- H-covered Si(001)-2×1 with unrebonded SB steps, reaction SiHCl(g) + H* → SiH2Cl* (insertion in a surface bond) at a surface Si atom at a step's edge, 4.73 nm² cell: transition-state theory on RPBE//r2SCAN+rVV10 (remark: not checked against measurements) log10 of the rate in s⁻¹ per unoccupied site for gas-phase reactant at 1 Torr crossing the barrier at 400 °C -0.2, log10 of the rate in s⁻¹ per unoccupied site for gas-phase reactant at 1 Torr crossing the barrier at 600 °C 0.2, log10 of the rate in s⁻¹ per unoccupied site for gas-phase reactant at 1 Torr crossing the barrier at 800 °C 0.5, log10 of the rate in s⁻¹ per unoccupied site for gas-phase reactant at 1 Torr crossing the barrier at 1000 °C 0.7